First-principles data

Fe4NbV (space group F-43m) was studied in PBEsol (remark: doubtful), where its bulk modulus K equals 210 GPa.
CaPb2Te3 (space group P-3m1) (keeping the SrPb2Te3 lattice) was studied in PET-OMAD-S (machine-learned potential), where its bulk modulus K equals 34 GPa.
cadmium aluminate (space group P-42m) (keeping the CdGa2O4 lattice) was studied in HSE06, where its bulk modulus K equals 87 GPa.
Within PET-MAD-S 1.6 (machine-learned potential), CsHSb (space group C2/m) is found to have a bulk modulus K of 10 GPa.
Al5Co4Ru (space group P4/mmm) was studied in PET-OMat-S (machine-learned potential), where its bulk modulus K equals 178 GPa.
Ti3NbCo4 (space group R-3m) was studied in PET-OMat-S (machine-learned potential), where its bulk modulus K equals 168 GPa.
Within PET-OMat-S (machine-learned potential), P8Sc3Ti5 (space group R-3m) is found to have a bulk modulus K of 117 GPa.
YOs2GeP (space group I4mm) was studied in MACE-MPA-0 (machine-learned potential), where its bulk modulus K equals 159 GPa.
Within HISS, CaMgZnSi2 (space group I-4m2) is found to have a bulk modulus K of 66 GPa.
AuNi2Sn (space group P4/mmm) was studied in MACE-MPA-0 (machine-learned potential), where its bulk modulus K equals 136 GPa.
Within PBEsol, AsCrZr (space group Pnma) (keeping the ZrCrP lattice) is found to have a bulk modulus K of 233 GPa.
In2Ga4Te5Se (space group Cm) was studied in PET-MAD-S 1.6+D3(BJ) (machine-learned potential), where its bulk modulus K equals 25 GPa.
Within PET-MAD-S 1.6 (machine-learned potential), TaPt6Sn (space group P4/mmm) is found to have a bulk modulus K of 180 GPa.
Within LDA, CdHgS2 (space group P4/mmm) is found to have a bulk modulus K of 92 GPa.
Within PET-MAD-S 1.6 (machine-learned potential), Ge2SSnTe2 (space group P-3m1) is found to have a bulk modulus K of 49 GPa.
Within MACE-MPA-0 (machine-learned potential), CuInMg2Se4 (space group P1) (P1 ordering, 54% unlike pairs) is found to have a bulk modulus K of 44 GPa.